Simulation summary

compound & system & method & remark & ¹⁷O NMR quadrupolar coupling parameter C_Q [MHz] & asymmetry parameter η of the electric field gradient tensor \\
\hline
amorphous InGaZnO$_4$ generated with a cooling rate of 270 K/ps & O atom (bonded to 3 Ga; 2.75 Å from the defect) at interstitial H (charge +1; as a hydroxyl; nearest metals Zn at 2.6 Å, In at 2.6 Å, In at 2.7 Å, Ga at 3.4 Å and Ga at 3.4 Å) & r²SCAN & such values missed their lab check; a learned potential made the glass & 4.13 & 0.70 \\